With LDA, we obtain for P at the Sb position (PSb) (site 2 of 3) in In6Ga2As5Sb3 (No. 8) (1 out of 6) (remark: doubtful: it includes the strain energy of another functional's geometry) a substitution energy of -0.04 eV.
With PET-OMat-S (machine-learned potential), we obtain for a neutral Al vacancy (VAl) (next to 4 Al, 4 Cu and 4 Mn) in Mn3CuAl4 (No. 123) (vs. pure elements, 32 atoms/cell) a formation energy of 1.98 eV.
Calculations on Si substituting for Ga (site 1 of 2) in MnGa2S2Se2 (C2) (1 in 10) with GGA-PBEsol yield a net spin moment of the cell of 24 μB and a largest spin moment on one atom of 4.014 μB.
With GGA-PBEsol, we obtain for Ag5Se4 (No. 87) a volume of 24.1 Å³ per atom.
Calculations on a (110) surface slab of Sc3Ru2Co (t_film ≈ 9 Å, surface ∥ parent {110}_cubic) with HSE yield a work function of 3.91 eV.
Calculations on a neutral Y-on-Al antisite in Y2PtAl (P4/mmm) (32-atom cell, from the pure elements) with HSE (remark: doubtful: it includes the strain energy of another functional's geometry) yield a formation energy of 1.79 eV.
Calculations on an isolated sheet of HfZr4Se10 (No. 12) (number of layers: 1) with r2SCAN+D3(BJ) yield a cleavage energy of 0.35 J/m².
With MACE-MPA-0 (machine-learned potential), we obtain for Ru2Co3Ni2 (No. 8) a bulk modulus of 224 GPa.
Calculations on the (001) surface of VNi3 (Pmmn) (8.7 Å film) with LDA yield a work function of 5.24 eV.
Calculations on an isolated sheet of Y2CI2 (No. 164) (2L) with optB88-vdW yield an ionization energy of 5.36 eV.
With r²SCAN, we obtain for Y2PtPd3In2 (No. 156) a density of states within about 0.4 eV of the Fermi level of 0.521 states/eV per atom.
Calculations on Au at the Zn position (AuZn) in CdHgZn2S4 (No. 111) (1 out of 8) with HSE yield a calculated widest gap near the Fermi level of 1.312 eV and a calculated gap between filled and empty levels of 0.000 eV.
Calculations on Hf substituting for Y (site 1 of 2) in YPtAs (P63/mmc) (1 in 12) with r2SCAN+SOC yield a density of states within about 0.4 eV of the Fermi level of 0.265 states/eV per atom.
Calculations on a neutral Se vacancy (VSe) (next to 4 Zn) in Zn3In2Se6 (No. 156) (33 atoms/cell) with PBEsol+D3 yield a calculated widest gap near the Fermi level of 0.449 eV and a calculated gap between filled and empty levels of 0.000 eV.
With GGA-PBEsol, we obtain for Hf substituting for Ta in Ta (Im-3m) (1 in 32) a density of states within about 0.4 eV of the Fermi level of 1.296 states/eV per atom.
Calculations on Sr7Bi3O2 (No. 139) with r2SCAN+D4 (remark: doubtful) yield a density of states within about 0.4 eV of the Fermi level of 0.423 states/eV per atom.
With GGA-PBEsol, we obtain for Ti13Ni2 (No. 2) (remark: without LO-TO splitting) a highest zone-center phonon of 282 cm⁻¹.
Calculations on P at the S position (PS) (site 1 of 2) in a sheet of Pt3TeS4Se (1 out of 16) with r2SCAN+SOC (remark: doubtful: it includes the strain energy of another functional's geometry) yield a substitution energy of 1.06 eV.
Calculations on Pt2GeBi (Pbcm) with r2SCAN+SOC yield a volume of 20.1 Å³ per atom.
Calculations on VPd6Cu5(010) surface (No. 65) (17.5 Å thick film) with optPBE-vdW yield a work function of 4.87 eV.
With r2SCAN+SOC, we obtain for a neutral Se vacancy (site 1 of 3) in Sc6ZnSe5 (C2/m) (36-atom cell, from the pure elements) (remark: doubtful: it includes the strain energy of another functional's geometry) a formation energy of 4.50 eV.
Calculations on InAlSe2(100) surface (No. 2) (9.9 Å thick film) with WC (remark: doubtful: it includes the strain energy of another functional's geometry) yield a surface energy of 0.55 J/m².
With GFN1-xTB (tight binding), we obtain for SiBi4Te7 (No. 164) a shear modulus (Hill average) of 11.86 GPa, a Young's modulus (Hill average) of 33.52 GPa, an elastic constant C11 of 76.86 GPa, an elastic constant C12 of 52.95 GPa, an elastic constant C13 of 60.40 GPa and an elastic constant C33 of 83.55 GPa.
Calculations on Cu substituting for Pd in BaPdCl4 (Pbcn) (1 in 4) with GGA-PBEsol yield a net spin moment of the cell of 1 μB and a largest spin moment on one atom of 0.480 μB.
With r²SCAN, we obtain for Cd at the Ag position (CdAg) in Sr2Ir3AgSn4 (No. 115) (1 out of 4) a substitution energy of 0.21 eV.
Calculations on TaTiWMo5 (No. 131) with MACE-MPA-0 (machine-learned potential) yield a bulk modulus of 277 GPa.
With BEEF-vdW, we obtain for a neutral As vacancy (VAs) (site 4 of 8) in GaAl3As4 (No. 156) (64 atoms/cell) a largest spin moment on one atom of 0.058 μB.
With r²SCAN, we obtain for Cd at the Al position (CdAl) (7-fold site) in SrY2Ag2Al7 (No. 166) (1 out of 28) a lattice constant a of 5.629 Å, a lattice constant c of 26.56 Å, a mean distance from the doped site to its 7 nearest neighbours of 2.837 Å and a change in volume per atom of 0.610 %.
Calculations on an isolated sheet of SnBiSbTe4 with HSE yield a calculated widest gap near the Fermi level of 0.962 eV and a calculated gap between filled and empty levels of 0.962 eV.
With r²SCAN, we obtain for Ba3Ge2Te6 (I4/mmm) a density of states within about 0.4 eV of the Fermi level of 0.244 states/eV per atom.
With PBEsol+DMFT, we obtain for FeCo3B4 (No. 8) a largest lasting moment of a d shell in the paramagnet of 0.429 μB, a largest instantaneous moment of a d shell of 1.724 μB and a mass enhancement of the quasiparticles of 1.544.
With EV93, we obtain for an isolated sheet of TiP2S6 (No. 146) (number of layers: 1) a hole mass (harmonic mean over directions) of 1.113 m_e.